DFT results

zinc-blende BN, (110) facet, 7.6 Å thick film | r2SCAN+rVV10 | ionization potential (IP): 6.84 eV
low cristobalite (SiO2), (001) facet, 8.8 Å thick film | DFT-r2SCAN | ionization potential (IP): 8.44 eV [lab value: SiO2 (amorphous): ionisation energy 9.4 eV]
trigonal ordered Cd0.5Hg0.5S in P3m1, No. 156, (11-20) facet, 4.1 Å thick film | rev-vdW-DF2 | ionization potential (IP): 6.12 eV
ferroelectric orthorhombic ZrO2, (100) facet, 13.3 Å thick film | HSE06@PBE | ionization potential (IP): 8.44 eV
MgHgSeTe in R3m, (11-20) surface, 8.9 Å film | DFT-PBEsol | ionization potential (IP): 5.51 eV
hexagonal BAs in P-6m2, No. 187, two-dimensional (2D) nanosheet, 1-layer | HSE06@PBE | ionization potential (IP): 5.12 eV
rhombohedral SbAs in R3m, No. 160, (11-20) facet, 14.2 Å thick film | DFT (LDA) | ionization potential (IP): 4.68 eV
rhombohedral ordered Mg0.5Zn0.5Te in R3m, No. 160, (11-20) facet, 4.4 Å thick film | PW91 | ionization potential (IP): 5.68 eV
tetragonal Ba2TiO4 in I4/mmm, No. 139, (001) facet, 13.5 Å thick film | DFT-PBEsol | ionization potential (IP): 3.29 eV
monoclinic ordered Sb2Se1.5Te1.5 in Pm, No. 6, two-dimensional (2D) nanosheet, 1-layer | PBE+D3(BJ) (remark: doubtful) | ionization potential (IP): 4.68 eV
orthorhombic Ta2O5 in Cmmm, No. 65, (110) facet, 11.1 Å thick film | DFT-PBE | ionization potential (IP): 6.50 eV
trigonal Te in P3121, No. 152, (0001) facet, 6.0 Å thick film | PBE+D3(BJ) | ionization potential (IP): 5.49 eV [lab value: Te (P3121): ionisation energy 4.9 eV (photoemission threshold)]